DFT results

cesium rhodium nickel sulfide (Cs₂Rh₂NiS₄) [Fmmm], (110) surface plane, 5.1 Å thin film
functional: LDA
remark: doubtful
electron work function: 2.81 eV

Hf4CN [I41md], (110) surface, 8.0 Å film
functional: PBEsol
surface energy per unit area: 2.74 J/m^2

Be12Nb17V [P4/m]
functional: r²SCAN+SOC
DOS within ~0.4 eV of EF: 0.911 states/eV per atom

Ca4Pd2Au [R-3m]
functional: r2SCAN
heat of formation: -0.64 eV/atom

Ca₂NCl [P6₃/mmc], (112̄0) surface plane, 9.0 Å thin film
functional: HSE06
calculated band gap: 2.15 eV

Hf₂CSb [R3̄m], B substituting for C (BC), on 1 of 7 sublattice sites
functional: HSE06
DOS within ~0.4 eV of EF: 0.440 states/eV per atom

barium scandium telluride (BaScTe₃) [C2/m], (001) surface plane, 8.1 Å thin film
functional: PBEsol
surface energy per unit area: 0.45 J/m^2

Ba2CuGe2O7 [P-421m]
functional: r2SCAN
largest local magnetic moment (spin contribution): 0.684 μB

Sr-Y-In compound SrY₃In₂ [Pmc2₁], (110) surface plane, 14.0 Å thin film
functional: PBEsol
electron work function: 3.41 eV

Ga7PAs2Sb4 [Imm2], neutral Sb-on-As antisite (site 1 of 2), 28-atom cell
functional: r2SCAN
mean radial shift ⟨Δr⟩ of the defect's first neighbours (negative if inward): 0.122 Å
greatest distance moved by any host atom: 0.137 Å

PtTe2 [P-3m1], Ge substituting for Te, 1 in 18
functional: r2SCAN
DOS within ~0.4 eV of EF: 0.325 states/eV per atom

Y-Au-Bi compound YAuBi₂, thin film exposing the (101) face, ~8 Å thick ({112} of the parent tetragonal lattice)
functional: HSE06
electron work function: 4.20 eV

indium aluminum gallium antimonide (InAl₃GaSb₅) [Cm]
functional: HSE06
remark: doubtful: it includes the strain energy of another functional's geometry
heat of formation: -0.26 eV/atom

CaSnGe₃O₉ [C2]
functional: HSE06
V/N: 13.1 Å³/atom

NbPO5 [P4/nmm], V substituting for Nb, 1 in 4
functional: PBEsol
calculated maximum gap around the Fermi energy: 1.714 eV
calculated HOMO-LUMO energy gap ΔEHL: 1.714 eV

Y-Co-In compound Y₂Co₂In [C2/c]
functional: r2SCAN
polycrystalline longitudinal sound velocity: 3.810 km s⁻¹
transverse sound velocity vt of the polycrystalline aggregate: 2.116 km s⁻¹
Debye temperature from elastic constants: 257.0 K